## La2MnN3 (lanthanum manganese nitride) (Immm)
r2SCAN meta-GGA results
electrons per atom (filled shells, La 5d): 1.5
band centre from the valence band top (filled shells, La 5d): -2.16 eV
electrons per atom (filled shells, La 4f): 0.2
band centre from the valence band top (filled shells, La 4f): -1.43 eV
electrons per atom (filled shells, Mn 3d): 5.1
band centre from the valence band top (filled shells, Mn 3d): -3.12 eV

## Rb4PbBr6 (R-3c)
r²SCAN+rVV10 results
electrons per atom (filled shells, Rb 4p): 6.0
band centre from the valence band top (filled shells, Rb 4p): -9.64 eV
electrons per atom (filled shells, Pb 6s): 1.9
band centre from the valence band top (filled shells, Pb 6s): -6.25 eV
electrons per atom (filled shells, Pb 6p): 1.5
electrons per atom (filled shells, Br 4p): 5.6

## CsLiSbCl6 (P312)
r²SCAN+rVV10 results
electrons per atom (filled shells, Cs 5p): 6.0
band centre from the valence band top (filled shells, Cs 5p): -7.43 eV
electrons per atom (filled shells, Sb 5s): 1.7
band centre from the valence band top (filled shells, Sb 5s): -8.84 eV
electrons per atom (filled shells, Sb 5p): 2.0
electrons per atom (filled shells, Cl 3p): 5.5

## Y4Ti3O12 (P-1)
r2SCAN meta-GGA results
electrons per atom (filled shells, Y 4d): 1.2
band centre from the valence band top (filled shells, Y 4d): -2.68 eV
electrons per atom (filled shells, Ti 3d): 2.0
band centre from the valence band top (filled shells, Ti 3d): -3.11 eV
electrons per atom (filled shells, O 2p): 4.9
band centre from the valence band top (filled shells, O 2p): -2.21 eV

## InSn3Se6 (P21/m)
r²SCAN+rVV10 results
electrons per atom (filled shells, Se 4p): 4.5
band centre from the Fermi level (filled shells, Se 4p): -3.16 eV

## Na3BaSr2As2P (Amm2)
r²SCAN+rVV10 results
electrons per atom (filled shells, P 3p): 4.8
band centre from the valence band top (filled shells, P 3p): -1.20 eV

## AcZn2VN4 (actinium zinc vanadium nitride) (I-42m)
r2SCAN meta-GGA results
electrons per atom (filled shells, Zn 3d): 9.9
band centre from the valence band top (filled shells, Zn 3d): -6.51 eV
electrons per atom (filled shells, Ac 6d): 1.5
band centre from the valence band top (filled shells, Ac 6d): -3.19 eV
electrons per atom (filled shells, Ac 5f): 0.5
band centre from the valence band top (filled shells, Ac 5f): -2.76 eV

## Sr3MgGe2O8 (P-3m1)
r2SCAN meta-GGA results
electrons per atom (filled shells, Ge 4s): 0.5
band centre from the valence band top (filled shells, Ge 4s): -6.32 eV
electrons per atom (filled shells, Ge 4p): 1.0
band centre from the valence band top (filled shells, Ge 4p): -3.38 eV
electrons per atom (filled shells, O 2p): 5.2
band centre from the valence band top (filled shells, O 2p): -1.69 eV

## Y2MoO6 (yttrium molybdenum oxide) (P42/mnm)
r2SCAN meta-GGA results
electrons per atom (filled shells, Y 4d): 1.1
band centre from the valence band top (filled shells, Y 4d): -2.87 eV
electrons per atom (filled shells, Mo 4d): 3.3
band centre from the valence band top (filled shells, Mo 4d): -4.40 eV
electrons per atom (filled shells, O 2p): 4.9
band centre from the valence band top (filled shells, O 2p): -2.26 eV

## Ba6RhAs2Br3 (C2/m)
r²SCAN+rVV10 results
electrons per atom (filled shells, As 4p): 5.0
band centre from the valence band top (filled shells, As 4p): -0.37 eV
electrons per atom (filled shells, Br 4p): 5.8
band centre from the valence band top (filled shells, Br 4p): -4.10 eV

## intermetallic V2Cr2Al (R-3m)
r2SCAN meta-GGA results
electrons per atom (filled shells, V 3d): 3.9
band centre from the Fermi level (filled shells, V 3d): -1.23 eV
electrons per atom (filled shells, Cr 3d): 5.2
band centre from the Fermi level (filled shells, Cr 3d): -1.57 eV
electrons per atom (filled shells, Al 3p): 2.6
band centre from the Fermi level (filled shells, Al 3p): -2.59 eV

## Ta5Ga2As (Fmmm)
r2SCAN meta-GGA results
electrons per atom (filled shells, Ta 5d): 4.1
band centre from the Fermi level (filled shells, Ta 5d): -2.37 eV
electrons per atom (filled shells, Ga 4s): 1.0
band centre from the Fermi level (filled shells, Ga 4s): -7.52 eV
electrons per atom (filled shells, Ga 4p): 2.5
band centre from the Fermi level (filled shells, Ga 4p): -3.37 eV

## intermetallic ScMgRhCu (F-43m)
r2SCAN meta-GGA results
electrons per atom (filled shells, Sc 3d): 1.9
band centre from the Fermi level (filled shells, Sc 3d): -2.37 eV
electrons per atom (filled shells, Rh 4d): 8.7
band centre from the Fermi level (filled shells, Rh 4d): -2.49 eV
electrons per atom (filled shells, Cu 3d): 9.8
band centre from the Fermi level (filled shells, Cu 3d): -3.38 eV

## C15H17NO (P21)
r²SCAN+rVV10 results
electrons per atom (filled shells, N 2p): 3.5
band centre from the valence band top (filled shells, N 2p): -4.69 eV

## intermetallic Ba8Pt3Au (R-3m)
r²SCAN+rVV10 results
electrons per atom (filled shells, Ba 5p): 6.0
band centre from the Fermi level (filled shells, Ba 5p): -14.27 eV
electrons per atom (filled shells, Pt 5d): 9.5
band centre from the Fermi level (filled shells, Pt 5d): -3.06 eV
electrons per atom (filled shells, Au 5d): 9.8
band centre from the Fermi level (filled shells, Au 5d): -4.98 eV

## intermetallic Sc5RhGa4 (P4/mmm)
r2SCAN meta-GGA results
electrons per atom (filled shells, Ga 4p): 2.4
band centre from the Fermi level (filled shells, Ga 4p): -2.69 eV

## intermetallic Ba8Rh3Ag (R-3m)
r²SCAN+rVV10 results
electrons per atom (filled shells, Ba 5p): 6.0
band centre from the Fermi level (filled shells, Ba 5p): -13.85 eV
electrons per atom (filled shells, Rh 4d): 9.1
band centre from the Fermi level (filled shells, Rh 4d): -1.55 eV
electrons per atom (filled shells, Ag 4d): 9.9
band centre from the Fermi level (filled shells, Ag 4d): -5.20 eV

## Cs2NaMnO4 (cesium sodium manganese oxide) (P21/m)
r²SCAN+U results
electrons per atom (filled shells, Cs 5p): 5.9
band centre from the valence band top (filled shells, Cs 5p): -7.98 eV
electrons per atom (filled shells, Mn 3d): 4.8
band centre from the valence band top (filled shells, Mn 3d): -4.25 eV
electrons per atom (filled shells, O 2p): 5.0
band centre from the valence band top (filled shells, O 2p): -2.75 eV

## CsGeTaSe5 (P-1)
r²SCAN+rVV10 results
electrons per atom (filled shells, Se 4p): 4.5
band centre from the valence band top (filled shells, Se 4p): -2.15 eV

## KFe2Al3Si2O10(OH)2 (P1)
r²SCAN+U results
electrons per atom (filled shells, K 3p): 6.0
band centre from the valence band top (filled shells, K 3p): -12.83 eV
electrons per atom (filled shells, Fe 3d): 6.2
band centre from the valence band top (filled shells, Fe 3d): -3.14 eV
electrons per atom (filled shells, Al 3p): 0.7
band centre from the valence band top (filled shells, Al 3p): -5.60 eV

## intermetallic Ca2In3Sn3 (Pmmm)
r2SCAN meta-GGA results
electrons per atom (filled shells, In 5s): 1.4
band centre from the Fermi level (filled shells, In 5s): -5.00 eV
electrons per atom (filled shells, In 5p): 2.1
band centre from the Fermi level (filled shells, In 5p): -3.09 eV
electrons per atom (filled shells, Sn 5s): 1.6
band centre from the Fermi level (filled shells, Sn 5s): -6.85 eV

## K2Fe3(P2O7)2·2H2O (P21/c)
r²SCAN+U results
electrons per atom (filled shells, P 3p): 1.1
band centre from the valence band top (filled shells, P 3p): -7.21 eV
electrons per atom (filled shells, O 2p): 5.1
band centre from the valence band top (filled shells, O 2p): -5.03 eV

## K3Sm3HfS8 (R-3m)
r²SCAN+rVV10 results
electrons per atom (filled shells, K 3p): 6.0
band centre from the valence band top (filled shells, K 3p): -12.69 eV
electrons per atom (filled shells, Sm 5d): 1.8
electrons per atom (filled shells, Hf 5d): 2.5
electrons per atom (filled shells, S 3p): 4.9
band centre from the valence band top (filled shells, S 3p): -1.54 eV

## Sr2MnSnO6 (P4/mmm)
r²SCAN+U results
electrons per atom (filled shells, Mn 3d): 4.8
band centre from the valence band top (filled shells, Mn 3d): -4.16 eV
electrons per atom (filled shells, Sn 5s): 0.5
band centre from the valence band top (filled shells, Sn 5s): -7.23 eV
electrons per atom (filled shells, Sn 5p): 0.9
band centre from the valence band top (filled shells, Sn 5p): -4.38 eV

## Rb3Lu(BO3)2 (P-3m1)
r2SCAN meta-GGA results
electrons per atom (filled shells, Rb 4p): 5.9
band centre from the valence band top (filled shells, Rb 4p): -9.98 eV
electrons per atom (filled shells, Lu 5d): 1.3
band centre from the valence band top (filled shells, Lu 5d): -3.40 eV
electrons per atom (filled shells, Lu 4f): 14
band centre from the valence band top (filled shells, Lu 4f): -2.23 eV

## Zr3Ir (Cmcm)
r2SCAN meta-GGA results
electrons per atom (filled shells, Zr 4d): 3.1
band centre from the Fermi level (filled shells, Zr 4d): -1.73 eV
electrons per atom (filled shells, Ir 5d): 7.9
band centre from the Fermi level (filled shells, Ir 5d): -3.36 eV

## intermetallic Ti2Ni9Ir (C2/m)
r2SCAN meta-GGA results
electrons per atom (filled shells, Ti 3d): 2.9
band centre from the Fermi level (filled shells, Ti 3d): -2.75 eV
electrons per atom (filled shells, Ni 3d): 8.8
band centre from the Fermi level (filled shells, Ni 3d): -2.06 eV
electrons per atom (filled shells, Ir 5d): 8.1
band centre from the Fermi level (filled shells, Ir 5d): -3.63 eV

## Bi5O7(NO3) (P21/c)
r2SCAN meta-GGA results
electrons per atom (filled shells, Bi 6s): 1.7
band centre from the valence band top (filled shells, Bi 6s): -7.91 eV
electrons per atom (filled shells, Bi 6p): 1.4
band centre from the valence band top (filled shells, Bi 6p): -3.05 eV
electrons per atom (filled shells, N 2p): 1.8
band centre from the valence band top (filled shells, N 2p): -8.37 eV

## CuAg5 (C2/m)
r2SCAN meta-GGA results
electrons per atom (filled shells, Cu 3d): 9.8
band centre from the Fermi level (filled shells, Cu 3d): -2.42 eV
electrons per atom (filled shells, Ag 4d): 9.9
band centre from the Fermi level (filled shells, Ag 4d): -4.85 eV

## Ba4YIr3O12 (barium yttrium iridium oxide) (C2/m)
r2SCAN meta-GGA results
electrons per atom (filled shells, Ba 5p): 5.9
band centre from the valence band top (filled shells, Ba 5p): -12.28 eV
electrons per atom (filled shells, Y 4d): 1.3
band centre from the valence band top (filled shells, Y 4d): -3.79 eV
electrons per atom (filled shells, Ir 5d): 6.6
band centre from the valence band top (filled shells, Ir 5d): -4.19 eV

## LaPdAl6 (P4/mmm)
r2SCAN meta-GGA results
electrons per atom (filled shells, La 5d): 2.2
band centre from the Fermi level (filled shells, La 5d): -2.48 eV
electrons per atom (filled shells, La 4f): 0.2
band centre from the Fermi level (filled shells, La 4f): -1.42 eV
electrons per atom (filled shells, Pd 4d): 9.3
band centre from the Fermi level (filled shells, Pd 4d): -4.53 eV

## Cs2Fe2O(PO4)2 (P-1)
r²SCAN+U results
electrons per atom (filled shells, Cs 5p): 6.0
band centre from the valence band top (filled shells, Cs 5p): -6.01 eV
electrons per atom (filled shells, Fe 3d): 5.7
band centre from the valence band top (filled shells, Fe 3d): -5.02 eV
electrons per atom (filled shells, P 3p): 1.1
band centre from the valence band top (filled shells, P 3p): -4.83 eV